Relaxed structures from a DFT study of these cases:
- the reaction Hf(OiPr)3* + F* + iPrOH(g) → Hf(OiPr)4* + HF(g) at a top Hf atom (originally bonded to 6 F; already out on the surface, 6.3 Å from its lattice site) on fluorinated monoclinic HfO2(-111), with 18.3 F per nm²
- the reaction Hf(OiPr)4* → Hf vacancy + Hf(OiPr)4(g) at a top Hf atom (originally bonded to 6 F; already out on the surface, 6.3 Å from its lattice site) on fluorinated monoclinic HfO2(-111), with 18.3 F per nm²
- the reaction Hf* + 4 F* → Hf vacancy + HfF4(g) at a top Hf atom (originally bonded to 6 F; already out on the surface, 6.3 Å from its lattice site) on fluorinated monoclinic HfO2(-111), with 18.3 F per nm²
- the reaction Hf* + 4 F* + 4 iPrOH(g) → Hf vacancy + Hf(OiPr)4(g) + 4 HF(g) at a top Hf atom (originally bonded to 6 F; already out on the surface, 6.3 Å from its lattice site) on fluorinated monoclinic HfO2(-111), with 18.3 F per nm²
- a top Hf atom (originally bonded to 6 F; already out on the surface, 6.3 Å from its lattice site) carrying 3 OiPr (the surface has 3 F fewer) on fluorinated monoclinic HfO2(-111), with 18.3 F per nm²
- a top Hf atom (originally bonded to 6 F; already out on the surface, 6.3 Å from its lattice site) carrying 4 OiPr (the surface has 4 F fewer) on fluorinated monoclinic HfO2(-111), with 18.3 F per nm²

They can include metastable forms and reference structures, such as a clean host or a free molecule. Learned potentials proposed many of the starting structures, and made any amorphous part.

A slab (C12F44H28Hf36O52), relaxed in r2SCAN+rVV10 with the first 48 atoms held:
172
Lattice="11.8704 0 0 -4.9449 11.0328 0 0 0 30" pbc="T T F"
F 9.338 1.95 6.002
F 3.736 5.632 6
F -1.868 9.308 6
F 6.496 1.331 6.55
F 0.893 5.012 6.549
F 7.156 8.689 6.55
F 2.478 2.904 6.79
F 8.741 6.584 6.793
F 3.136 10.257 6.793
F -0.059 2.375 6.91
F 6.208 6.051 6.912
F 0.603 9.726 6.913
F 7.902 3.656 7.112
F 2.297 7.333 7.113
F -3.308 11.009 7.113
F 10.588 0.273 7.436
F 4.982 3.952 7.436
F -0.624 7.63 7.437
O 4.238 0.622 7.831
Hf 9.644 2.478 7.787
O -1.368 4.301 7.831
Hf 4.039 6.155 7.787
O 4.898 7.978 7.832
Hf -1.566 9.832 7.787
Hf 6.326 0.195 8.047
Hf 0.721 3.875 8.045
Hf 6.986 7.552 8.046
Hf 3.796 2.488 8.232
Hf -1.809 6.166 8.234
Hf 4.457 9.844 8.233
F 8.348 0.873 8.5
F 2.743 4.551 8.499
F -2.862 8.229 8.502
Hf 0.484 0.349 8.714
Hf 6.749 4.027 8.713
Hf 1.143 7.705 8.713
F 1.806 2.053 8.871
O 5.873 2.157 8.941
F 8.072 5.729 8.873
O 0.267 5.835 8.941
F 2.467 9.407 8.875
O 6.533 9.512 8.942
O -0.677 2.062 9.205
O 5.588 5.74 9.205
O -0.017 9.419 9.206
O 8.494 3.226 9.455
O 2.889 6.904 9.455
O -2.716 10.583 9.456
O 3.791 2.902 10.189
O -1.786 6.547 10.162
O 4.46 10.27 10.172
O 6.569 0.201 10.488
O 0.975 3.836 10.506
O 7.267 7.574 10.466
O 0.226 0.246 10.781
O 6.474 3.933 10.821
O 0.875 7.621 10.814
Hf 5.46 1.997 11.132
Hf -0.071 5.611 11.094
Hf 6.121 9.347 11.117
O 4.876 7.772 11.248
O 4.184 0.43 11.349
Hf -0.332 2.232 11.317
Hf 5.978 5.994 11.275
Hf 0.389 9.669 11.311
O 9.557 1.691 11.47
Hf 8.509 3.485 11.521
O -1.359 4.044 11.474
O 4.038 5.36 11.512
Hf 2.925 7.145 11.504
Hf -2.69 10.851 11.49
Hf -2.849 7.464 11.648
O -1.578 9.068 11.57
Hf 8.339 0.108 11.725
Hf 2.757 3.802 11.774
O 8.056 5.564 11.955
O 2.452 9.218 12.017
O 1.757 1.874 12.05
O 7.172 1.892 12.349
O 1.668 5.591 12.29
O -3.976 9.296 12.319
O -1.148 6.554 12.564
O 4.447 2.899 12.728
O 5.128 10.245 12.661
O -0.432 1.48 13.32
O 6.006 6.225 13.321
O 0.536 10.061 13.345
O 3.333 7.41 13.546
O 8.482 3.671 13.589
O -3.182 7.275 13.788
O -2.45 10.937 13.767
O 8.063 0.083 13.891
O 2.266 3.623 13.929
F 0.832 7.537 13.879
Hf 7.731 5.44 14.092
Hf 2.278 9.144 14.142
Hf 1.342 1.745 14.167
F 0.024 5.018 14.224
Hf 7.588 2.07 14.546
Hf -1.123 6.84 14.514
F 6.38 8.614 14.464
Hf -3.459 9.178 14.471
Hf 10.185 0.153 14.56
F 5.49 1.41 14.602
F 6.262 3.822 14.575
Hf 4.222 3.366 14.765
Hf 1.891 5.712 14.783
O -1.44 8.813 14.808
O 3.956 5.321 14.887
Hf 4.906 7.129 14.921
Hf -0.636 10.689 14.943
O 9.466 1.867 15.114
F 4.174 9.239 15.119
F -4.563 10.887 15.074
F 3.16 1.61 15.329
F -2.386 5.496 15.288
F 6.747 6.224 15.669
F 2.49 7.503 15.733
F 1.133 9.794 15.718
F 0.5 2.383 15.75
F 0.184 6.586 16.022
F 7.331 1.103 16.292
F -3.619 8.669 16.307
F 1.937 4.679 16.373
F 4.738 3.068 16.575
O 10.14 0.067 16.652
O 8.168 3.554 16.653
F 4.823 7.204 16.818
F -1.105 10.649 16.785
H 6.117 9.269 16.864
H 8.364 6.354 17.336
Hf 9.231 1.905 17.363
C 5.781 10.067 17.525
H 0.759 0.081 17.587
H 6.022 5.159 17.562
H -2.042 5.405 17.706
H 1.502 2.506 17.913
C 7.978 4.29 17.909
H 3.852 9.189 17.939
C 8.785 5.577 17.97
O -1.124 2.711 18.176
H -0.058 4.441 18.165
C 6.528 4.518 18.279
H 1.712 10.175 18.274
C 6.973 10.638 18.26
H 5.981 3.585 18.358
C 4.741 9.52 18.472
H 6.185 1.543 18.558
H 8.39 3.648 18.712
C -0.167 3.551 18.799
H -4.382 9.83 18.781
O 8.194 1.262 18.853
C 1.187 2.869 18.889
H 11.593 0.345 18.992
H 8.755 5.948 18.996
H 5.158 8.653 18.985
H 1.932 3.587 19.239
H 6.497 5.02 19.249
H 4.457 10.272 19.207
C 6.852 1.045 19.275
C 1.566 10.599 19.268
H 0.518 10.462 19.54
H 1.157 2.034 19.592
H 2.186 10.051 19.981
H -1.643 4.457 20.102
C -0.679 3.953 20.172
C 6.671 1.667 20.648
H 6.925 2.728 20.629
H 0.027 4.627 20.661
H -0.8 3.064 20.795
H 5.636 1.568 20.982
H 7.322 1.171 21.371

A slab (C12F44H28Hf36O52), relaxed in r2SCAN+rVV10 with the first 48 atoms held:
172
Lattice="11.8704 0 0 -4.9449 11.0328 0 0 0 30" pbc="T T F"
F 9.338 1.95 6.002
F 3.736 5.632 6
F -1.868 9.308 6
F 6.496 1.331 6.55
F 0.893 5.012 6.549
F 7.156 8.689 6.55
F 2.478 2.904 6.79
F 8.741 6.584 6.793
F 3.136 10.257 6.793
F -0.059 2.375 6.91
F 6.208 6.051 6.912
F 0.603 9.726 6.913
F 7.902 3.656 7.112
F 2.297 7.333 7.113
F -3.308 11.009 7.113
F 10.588 0.273 7.436
F 4.982 3.952 7.436
F -0.624 7.63 7.437
O 4.238 0.622 7.831
Hf 9.644 2.478 7.787
O -1.368 4.301 7.831
Hf 4.039 6.155 7.787
O 4.898 7.978 7.832
Hf -1.566 9.832 7.787
Hf 6.326 0.195 8.047
Hf 0.721 3.875 8.045
Hf 6.986 7.552 8.046
Hf 3.796 2.488 8.232
Hf -1.809 6.166 8.234
Hf 4.457 9.844 8.233
F 8.348 0.873 8.5
F 2.743 4.551 8.499
F -2.862 8.229 8.502
Hf 0.484 0.349 8.714
Hf 6.749 4.027 8.713
Hf 1.143 7.705 8.713
F 1.806 2.053 8.871
O 5.873 2.157 8.941
F 8.072 5.729 8.873
O 0.267 5.835 8.941
F 2.467 9.407 8.875
O 6.533 9.512 8.942
O -0.677 2.062 9.205
O 5.588 5.74 9.205
O -0.017 9.419 9.206
O 8.494 3.226 9.455
O 2.889 6.904 9.455
O -2.716 10.583 9.456
O 3.794 2.91 10.188
O -1.783 6.544 10.162
O 4.46 10.273 10.172
O 6.57 0.203 10.482
O 0.977 3.841 10.506
O 7.268 7.572 10.464
O 0.227 0.247 10.782
O 6.47 3.934 10.821
O 0.873 7.62 10.814
Hf 5.47 1.995 11.135
Hf -0.073 5.608 11.097
Hf 6.117 9.348 11.109
O 4.87 7.773 11.23
O 4.18 0.431 11.321
Hf -0.334 2.233 11.316
Hf 5.972 5.996 11.268
Hf 0.391 9.675 11.304
O 9.563 1.688 11.465
Hf 8.499 3.467 11.539
O -1.36 4.04 11.484
O 4.035 5.362 11.523
Hf 2.922 7.155 11.504
Hf -2.689 10.857 11.485
Hf -2.845 7.466 11.638
O -1.575 9.068 11.573
Hf 8.331 0.122 11.733
Hf 2.757 3.798 11.766
O 8.051 5.554 11.95
O 1.75 1.879 12.048
O 2.446 9.225 12.011
O 7.173 1.903 12.346
O 1.665 5.595 12.303
O -3.974 9.293 12.313
O -1.152 6.543 12.569
O 4.44 2.868 12.734
O 5.142 10.241 12.66
O -0.437 1.486 13.336
O 6.003 6.26 13.311
O 0.563 10.141 13.327
O 3.338 7.443 13.541
O 8.492 3.664 13.628
O -2.446 10.946 13.742
O -3.183 7.272 13.765
O 8.095 0.093 13.87
O 2.265 3.632 13.923
F 0.829 7.562 13.852
Hf 7.722 5.456 14.056
Hf 2.283 9.177 14.142
Hf 1.342 1.752 14.17
F 0.009 5.028 14.253
Hf -3.445 9.177 14.443
Hf -1.136 6.839 14.517
F 6.377 8.648 14.487
Hf 10.208 0.12 14.556
F 6.249 3.854 14.572
Hf 7.622 2.088 14.691
Hf 1.894 5.744 14.746
O -1.426 8.823 14.735
F 5.544 1.447 14.759
Hf 4.21 3.39 14.752
O 3.957 5.346 14.852
Hf 4.903 7.149 14.93
Hf -0.638 10.701 14.909
F 4.168 9.252 15.143
F -4.528 10.884 15.053
O 9.51 1.808 15.204
F 3.185 1.606 15.289
F -2.439 5.532 15.353
F 6.759 6.254 15.65
F 2.521 7.5 15.728
F 1.048 9.69 15.696
F 0.565 2.362 15.799
F 0.195 6.655 16.001
F 7.491 0.672 16.256
F 1.933 4.719 16.34
F -3.529 8.562 16.258
O 7.842 3.118 16.594
F 4.564 3.191 16.614
F -1.164 10.636 16.743
O 5.336 11.003 16.69
F 4.85 7.231 16.832
H 6.349 4.497 16.93
H 6.407 9.259 16.862
H 1.01 0.226 17.314
Hf 9.137 1.588 17.439
H 8.544 5.649 17.377
C 7.111 4.006 17.522
H -0.363 4.886 17.515
C 6.111 10.07 17.521
C 8.044 5.038 18.12
C -4.532 10.765 18.078
O 10.503 2.626 18.239
H 0.989 10.799 18.171
H 5.964 2.317 18.266
H 4.315 9.126 18.263
H 0.642 2.777 18.428
C 6.436 3.225 18.633
C -0.234 4.717 18.581
H 2.089 9.491 18.62
C 5.269 9.493 18.633
H -3.899 10.028 18.574
H 8.797 4.552 18.74
H 0.115 0.485 18.809
H 7.451 5.7 18.755
C -0.254 3.229 18.871
H 0.725 5.147 18.873
O 8.259 0.843 18.961
C 1.479 10.308 19.01
H 5.654 3.852 19.065
H -1.027 5.234 19.125
H 5.805 8.647 19.067
H 7.15 2.976 19.418
H 5.098 10.236 19.41
H 0.705 9.881 19.652
C 7.275 0.257 19.795
H 6.63 1.075 20.14
C -0.304 2.935 20.36
H -0.317 1.86 20.553
H -1.206 3.371 20.795
H 3.499 9.74 20.771
H 0.565 3.365 20.862
C 2.969 10.659 21.023
H 8.614 0.321 21.49
H 2.194 10.411 21.751

A slab (C12F44H28Hf36O52), relaxed in r2SCAN+rVV10 with the first 48 atoms held:
172
Lattice="11.8704 0 0 -4.9449 11.0328 0 0 0 30" pbc="T T F"
F 9.338 1.95 6.002
F 3.736 5.632 6
F -1.868 9.308 6
F 6.496 1.331 6.55
F 0.893 5.012 6.549
F 7.156 8.689 6.55
F 2.478 2.904 6.79
F 8.741 6.584 6.793
F 3.136 10.257 6.793
F -0.059 2.375 6.91
F 6.208 6.051 6.912
F 0.603 9.726 6.913
F 7.902 3.656 7.112
F 2.297 7.333 7.113
F -3.308 11.009 7.113
F 10.588 0.273 7.436
F 4.982 3.952 7.436
F -0.624 7.63 7.437
O 4.238 0.622 7.831
Hf 9.644 2.478 7.787
O -1.368 4.301 7.831
Hf 4.039 6.155 7.787
O 4.898 7.978 7.832
Hf -1.566 9.832 7.787
Hf 6.326 0.195 8.047
Hf 0.721 3.875 8.045
Hf 6.986 7.552 8.046
Hf 3.796 2.488 8.232
Hf -1.809 6.166 8.234
Hf 4.457 9.844 8.233
F 8.348 0.873 8.5
F 2.743 4.551 8.499
F -2.862 8.229 8.502
Hf 0.484 0.349 8.714
Hf 6.749 4.027 8.713
Hf 1.143 7.705 8.713
F 1.806 2.053 8.871
O 5.873 2.157 8.941
F 8.072 5.729 8.873
O 0.267 5.835 8.941
F 2.467 9.407 8.875
O 6.533 9.512 8.942
O -0.677 2.062 9.205
O 5.588 5.74 9.205
O -0.017 9.419 9.206
O 8.494 3.226 9.455
O 2.889 6.904 9.455
O -2.716 10.583 9.456
O 3.795 2.908 10.186
O -1.782 6.546 10.163
O 4.458 10.273 10.173
O 6.571 0.201 10.483
O 0.978 3.843 10.509
O 7.267 7.573 10.464
O 0.225 0.245 10.78
O 6.471 3.934 10.822
O 0.875 7.622 10.815
Hf 5.472 1.992 11.135
Hf -0.076 5.61 11.1
Hf 6.115 9.351 11.113
O 4.87 7.775 11.235
O 4.182 0.428 11.324
Hf -0.334 2.232 11.314
Hf 5.974 5.997 11.264
Hf 0.392 9.675 11.308
O 9.562 1.688 11.465
Hf 8.499 3.466 11.539
O -1.36 4.04 11.483
O 4.034 5.363 11.519
Hf 2.923 7.157 11.502
Hf -2.688 10.853 11.484
Hf -2.844 7.468 11.641
O -1.573 9.066 11.576
Hf 8.33 0.122 11.741
Hf 2.759 3.798 11.763
O 8.056 5.557 11.947
O 1.753 1.873 12.039
O 2.445 9.228 12.019
O 7.173 1.898 12.348
O 1.668 5.6 12.306
O -3.974 9.294 12.312
O -1.152 6.543 12.573
O 4.44 2.862 12.729
O 5.133 10.243 12.663
O -0.433 1.473 13.325
O 6.01 6.259 13.303
O 0.557 10.132 13.339
O 3.327 7.441 13.543
O 8.488 3.666 13.621
O -2.445 10.938 13.745
O -3.177 7.277 13.772
O 8.092 0.096 13.896
O 2.261 3.622 13.909
F 0.819 7.567 13.864
Hf 7.729 5.457 14.052
Hf 1.348 1.742 14.156
F 0.016 5.027 14.243
Hf 2.282 9.18 14.153
Hf -1.133 6.837 14.526
F 6.378 8.652 14.465
Hf -3.448 9.181 14.453
Hf 10.203 0.138 14.56
F 6.242 3.86 14.562
Hf 7.619 2.1 14.705
Hf 4.202 3.39 14.744
Hf 1.903 5.755 14.717
F 5.544 1.448 14.769
O 3.96 5.346 14.793
O -1.429 8.821 14.774
Hf 4.912 7.145 14.909
Hf -0.637 10.7 14.929
F -4.531 10.89 15.076
O 9.522 1.844 15.183
F 4.179 9.239 15.15
F 3.179 1.601 15.291
F -2.434 5.525 15.353
F 6.785 6.295 15.633
F 2.493 7.515 15.723
F 1.076 9.733 15.714
F 0.543 2.369 15.763
F 0.183 6.617 16.018
F 7.517 0.75 16.314
F 1.988 4.729 16.315
F -3.568 8.62 16.281
F 4.536 3.205 16.61
O 7.853 3.191 16.571
O 10.242 0.01 16.683
F 4.806 7.085 16.807
H 6.263 9.229 16.815
F -1.132 10.657 16.77
H 6.314 4.528 16.858
H 0.044 4.177 17.305
Hf 9.211 1.724 17.427
H 8.496 5.713 17.368
C 7.07 4.061 17.475
C 5.91 9.992 17.505
H -4.049 11.018 17.588
H 3.993 9.083 17.895
H 1.279 2.185 18.09
O 10.573 2.868 18.083
C 7.954 5.119 18.096
H 5.996 2.324 18.231
C -0.196 3.751 18.279
C 7.088 10.57 18.257
C 4.891 9.38 18.433
C 6.385 3.278 18.578
H 1.185 10.864 18.55
H 7.317 5.795 18.672
C 1.005 2.976 18.785
H 8.665 4.657 18.779
H -1.321 5.531 18.82
H -4.285 9.776 18.816
H 1.859 3.648 18.883
H 5.541 3.866 18.941
H 5.317 8.484 18.887
H 11.695 0.3 18.962
O 8.405 1.09 19.039
C -0.562 4.872 19.238
H 2.261 9.633 19.224
H 4.63 10.085 19.215
H 7.074 3.117 19.405
H 0.326 5.474 19.439
C 1.684 10.527 19.459
H 0.791 2.536 19.763
C 7.516 0.592 20.026
H -0.926 4.465 20.185
H 0.918 10.256 20.189
H 6.868 1.427 20.316
H 3.934 10.302 21.091
C 8.282 0.165 21.268
H 8.946 0.966 21.598
H 2.635 10.977 22.074

A slab (C12F44H28Hf36O52), relaxed in r2SCAN+rVV10 with the first 48 atoms held:
172
Lattice="11.8704 0 0 -4.9449 11.0328 0 0 0 30" pbc="T T F"
F 9.338 1.95 6.002
F 3.736 5.632 6
F -1.868 9.308 6
F 6.496 1.331 6.55
F 0.893 5.012 6.549
F 7.156 8.689 6.55
F 2.478 2.904 6.79
F 8.741 6.584 6.793
F 3.136 10.257 6.793
F -0.059 2.375 6.91
F 6.208 6.051 6.912
F 0.603 9.726 6.913
F 7.902 3.656 7.112
F 2.297 7.333 7.113
F -3.308 11.009 7.113
F 10.588 0.273 7.436
F 4.982 3.952 7.436
F -0.624 7.63 7.437
O 4.238 0.622 7.831
Hf 9.644 2.478 7.787
O -1.368 4.301 7.831
Hf 4.039 6.155 7.787
O 4.898 7.978 7.832
Hf -1.566 9.832 7.787
Hf 6.326 0.195 8.047
Hf 0.721 3.875 8.045
Hf 6.986 7.552 8.046
Hf 3.796 2.488 8.232
Hf -1.809 6.166 8.234
Hf 4.457 9.844 8.233
F 8.348 0.873 8.5
F 2.743 4.551 8.499
F -2.862 8.229 8.502
Hf 0.484 0.349 8.714
Hf 6.749 4.027 8.713
Hf 1.143 7.705 8.713
F 1.806 2.053 8.871
O 5.873 2.157 8.941
F 8.072 5.729 8.873
O 0.267 5.835 8.941
F 2.467 9.407 8.875
O 6.533 9.512 8.942
O -0.677 2.062 9.205
O 5.588 5.74 9.205
O -0.017 9.419 9.206
O 8.494 3.226 9.455
O 2.889 6.904 9.455
O -2.716 10.583 9.456
O 3.792 2.902 10.188
O -1.784 6.547 10.161
O 4.459 10.271 10.173
O 6.57 0.203 10.489
O 0.976 3.837 10.505
O 7.267 7.574 10.464
O 0.225 0.246 10.782
O 6.472 3.932 10.821
O 0.876 7.622 10.814
Hf 5.464 1.996 11.133
Hf -0.072 5.61 11.095
Hf 6.119 9.348 11.116
O 4.874 7.773 11.245
O 4.184 0.43 11.345
Hf -0.332 2.232 11.318
Hf 5.977 5.994 11.274
Hf 0.389 9.67 11.311
O 9.559 1.689 11.469
Hf 8.507 3.481 11.526
O -1.358 4.043 11.474
O 4.036 5.36 11.513
Hf 2.925 7.148 11.503
Hf -2.691 10.853 11.49
Hf -2.848 7.464 11.645
O -1.578 9.068 11.571
Hf 8.337 0.112 11.731
Hf 2.754 3.8 11.768
O 1.753 1.873 12.049
O 8.056 5.561 11.951
O 2.453 9.22 12.018
O 1.668 5.592 12.294
O -3.976 9.294 12.316
O 7.173 1.897 12.355
O -1.147 6.553 12.564
O 4.441 2.892 12.724
O 5.131 10.247 12.663
O -0.436 1.486 13.33
O 6.009 6.235 13.316
O 0.539 10.068 13.342
O 3.333 7.415 13.546
O 8.494 3.67 13.595
O -3.181 7.271 13.781
O -2.453 10.938 13.763
O 8.069 0.09 13.894
O 2.262 3.621 13.924
F 0.832 7.542 13.875
Hf 7.733 5.44 14.084
Hf 2.279 9.151 14.145
Hf 1.34 1.746 14.175
F 0.022 5.017 14.223
F 6.256 3.828 14.543
Hf -1.123 6.838 14.513
F 6.38 8.611 14.462
Hf -3.456 9.173 14.462
Hf 10.187 0.15 14.561
F 5.503 1.41 14.604
Hf 7.594 2.083 14.585
Hf 4.22 3.368 14.749
Hf 1.894 5.718 14.766
O -1.437 8.813 14.793
O 3.96 5.323 14.876
Hf 4.907 7.129 14.917
Hf -0.637 10.691 14.934
O 9.475 1.856 15.14
F 4.176 9.244 15.125
F -4.564 10.875 15.067
F 3.17 1.606 15.314
F -2.393 5.499 15.291
F 6.743 6.209 15.665
F 2.496 7.5 15.731
F 1.117 9.776 15.718
F 0.528 2.348 15.787
F 0.188 6.589 16.016
F 7.343 1.022 16.289
F -3.608 8.631 16.292
F 1.953 4.679 16.351
F 4.753 3.049 16.551
O 8.114 3.49 16.609
O 10.163 0.062 16.67
F 4.831 7.215 16.817
H 6.146 9.266 16.833
F -1.128 10.641 16.773
H 8.349 6.284 17.339
Hf 9.197 1.858 17.385
H 0.818 0.093 17.491
C 5.844 10.065 17.508
H 5.986 5.146 17.552
H -2.075 5.293 17.688
C 7.92 4.221 17.874
C 8.757 5.486 17.955
H 3.925 9.212 18.014
C 6.478 4.471 18.248
C 7.074 10.627 18.19
H 5.639 1.093 18.31
O 10.668 2.666 18.296
H 5.916 3.548 18.302
H 1.421 2.413 18.447
H 1.028 4.129 18.484
C 4.852 9.508 18.503
H 8.312 3.559 18.672
H -4.247 9.81 18.659
O 8.222 1.16 18.873
H -0.137 0.31 18.96
H 8.737 5.833 18.991
H 5.28 8.616 18.962
C 1.001 3.207 19.064
H 6.464 4.946 19.233
H 2.313 10.43 19.207
H 4.639 10.241 19.279
C 5.863 1.007 19.373
C -0.425 2.884 19.462
C 7.248 0.425 19.591
H 5.11 0.361 19.828
H 5.788 1.995 19.831
H -0.992 4.938 19.808
H -0.44 1.953 20.047
H 1.626 3.328 19.951
C -1.042 3.976 20.318
H 9.786 3.747 20.547
C 7.631 0.414 21.062
H 3.674 11.009 21.208
H -0.498 4.059 21.261
H 7.649 1.437 21.445
H 1.964 10.871 21.643

A slab (C12F44H28Hf36O52), relaxed in r2SCAN+rVV10 with the first 48 atoms held:
172
Lattice="11.8704 0 0 -4.9449 11.0328 0 0 0 30" pbc="T T F"
F 9.338 1.95 6.002
F 3.736 5.632 6
F -1.868 9.308 6
F 6.496 1.331 6.55
F 0.893 5.012 6.549
F 7.156 8.689 6.55
F 2.478 2.904 6.79
F 8.741 6.584 6.793
F 3.136 10.257 6.793
F -0.059 2.375 6.91
F 6.208 6.051 6.912
F 0.603 9.726 6.913
F 7.902 3.656 7.112
F 2.297 7.333 7.113
F -3.308 11.009 7.113
F 10.588 0.273 7.436
F 4.982 3.952 7.436
F -0.624 7.63 7.437
O 4.238 0.622 7.831
Hf 9.644 2.478 7.787
O -1.368 4.301 7.831
Hf 4.039 6.155 7.787
O 4.898 7.978 7.832
Hf -1.566 9.832 7.787
Hf 6.326 0.195 8.047
Hf 0.721 3.875 8.045
Hf 6.986 7.552 8.046
Hf 3.796 2.488 8.232
Hf -1.809 6.166 8.234
Hf 4.457 9.844 8.233
F 8.348 0.873 8.5
F 2.743 4.551 8.499
F -2.862 8.229 8.502
Hf 0.484 0.349 8.714
Hf 6.749 4.027 8.713
Hf 1.143 7.705 8.713
F 1.806 2.053 8.871
O 5.873 2.157 8.941
F 8.072 5.729 8.873
O 0.267 5.835 8.941
F 2.467 9.407 8.875
O 6.533 9.512 8.942
O -0.677 2.062 9.205
O 5.588 5.74 9.205
O -0.017 9.419 9.206
O 8.494 3.226 9.455
O 2.889 6.904 9.455
O -2.716 10.583 9.456
O 3.8 2.907 10.181
O -1.793 6.589 10.181
O 4.478 10.289 10.165
O 6.605 0.188 10.482
O 1.01 3.879 10.525
O 7.269 7.556 10.507
O 0.212 0.262 10.806
O 6.483 3.944 10.817
O 0.88 7.621 10.82
Hf 5.488 1.985 11.109
Hf -0.134 5.661 11.122
Hf 6.17 9.323 11.086
O 4.201 0.422 11.238
O 4.864 7.779 11.241
Hf -0.265 2.307 11.26
O -1.387 4.072 11.261
Hf 5.975 5.988 11.314
Hf 0.366 9.68 11.312
Hf 8.543 3.49 11.518
Hf 2.94 7.172 11.471
Hf -2.676 10.858 11.508
O 9.67 1.681 11.62
O 4.007 5.37 11.557
O -1.565 9.038 11.57
Hf 8.359 0.113 11.712
Hf 2.787 3.747 11.783
Hf -2.829 7.461 11.764
O 8.033 5.542 11.999
O 2.435 9.218 12.024
O 1.749 1.845 12.059
O 7.239 1.893 12.286
O 1.634 5.617 12.331
O -3.972 9.276 12.321
O 5.076 10.154 12.624
O 4.502 2.858 12.68
O -1.189 6.449 12.69
F -0.173 2.686 13.333
O 5.966 6.247 13.357
O 0.461 10.074 13.361
O 8.717 3.65 13.592
O 3.23 7.347 13.611
O -2.306 10.948 13.567
O 8.048 0.014 13.931
O 2.41 3.703 13.919
O -3.231 7.369 13.904
F 0.69 7.557 13.99
Hf 7.704 5.389 14.088
Hf 2.131 9.136 14.113
O 0.142 0.118 14.2
Hf 1.438 1.682 14.269
Hf 2.063 5.73 14.384
Hf 7.702 2.115 14.47
F 6.207 8.725 14.464
Hf -3.535 9.42 14.488
O 6.479 3.803 14.599
Hf 5.165 10.707 14.557
F 5.704 1.348 14.656
Hf 4.525 3.414 14.746
F 9.772 1.624 14.815
F 0.15 5.248 14.803
Hf -1.253 6.912 14.763
O -1.567 8.903 14.985
F 3.383 1.7 15.072
O 3.971 5.315 15.073
Hf 4.948 7.078 15.136
Hf -0.693 10.726 15.071
F 3.938 9.088 15.272
F 9.321 5.47 15.429
F 6.793 6.294 15.709
F 1.122 9.722 15.736
F 2.197 7.115 15.841
F -2.872 10.939 15.838
F 0.84 2.466 15.893
F 7.742 1.945 16.364
F 7.728 8.874 16.371
F 5.674 10.475 16.492
F 4.666 3.133 16.629
F -0.582 6.979 16.551
F 4.442 0.098 16.912
O 4.835 7.26 17.024
H 2.749 1.836 17.813
H 5.77 4.773 17.78
H 3.269 5.148 17.802
H 3.015 9.068 17.77
H 3.127 10.847 17.762
H -2.762 7.008 18.233
H -1.813 9.318 18.166
Hf 6.779 9.677 18.202
H 6.859 6.079 18.323
C 4.768 6.614 18.316
H 2.602 6.712 18.331
C 2.895 9.969 18.373
O 0.748 0.265 18.533
C 5.89 5.607 18.472
C 3.398 5.986 18.493
H 0.437 2.27 18.594
H 1.848 10.045 18.672
C 2.518 1.837 18.875
H 4.895 7.417 19.048
H -0.74 8.201 19.009
C 1.055 1.526 19.112
C -2.827 7.656 19.121
O 7.778 8.297 19.092
C -1.716 8.688 19.053
O 5.148 9.733 19.178
H 2.768 2.819 19.282
H 3.15 1.087 19.356
H 5.863 5.204 19.487
H 3.315 5.593 19.508
C 3.808 9.923 19.587
H 8.934 1.02 19.826
H -1.754 9.336 19.932
H 3.533 9.057 20.207
C 8.653 0.151 20.426
H 8.321 6.07 20.396
H -1.787 6.252 20.386
C -2.734 6.794 20.366
C 0.693 1.497 20.586
H -0.361 1.25 20.719
H 7.631 0.294 20.779
H 0.883 2.469 21.044
H 1.295 0.746 21.102
H 9.315 0.091 21.291
H -2.796 7.421 21.258
